## Be6GdAu3Al [R-3c]
PBE+U results
unit-cell edge length a: 7.340 Å
unit cell dimension c: 20.69 Å

## ordered Hf0.5Ti0.5O2 [Pmn21]
GGA-PBE results
unit-cell edge length a: 3.118 Å
b-axis length: 9.486 Å
unit cell dimension c: 4.737 Å
volumetric mass density: 6.882 g/cm^3
mean nearest-neighbour distance: 2.003 Å
shortest Ti–neighbor distance in the first coordination shell: 1.949 Å
observed: Hf0.5Ti0.5O2 (Pbcn): density 7.21 g/cm³